Simulation summary

| formula | symmetry | case | method | integrated spin density summed over all C sites [electrons] | integrated spin density summed over all Ru sites [electrons] | integrated spin density summed over all Si sites [electrons] |
|---|---|---|---|---|---|---|
| 4H-SiC | P63mc | interstitial ruthenium (Ru(i)), 4H phase, S = 1/2 center with net charge -1 e, local symmetry close to C1 | HSE06 | 0.47 | 0.35 | 0.17 |